With optB88-vdW//rev-vdW-DF2, we obtain for the elementary step CH₂CH(CH)O* + * → CH₂CHO* + CH* on Ir(111) (remark: not checked against measurements) an energy change of the surface reaction, each species adsorbed on its own of -1.02 eV.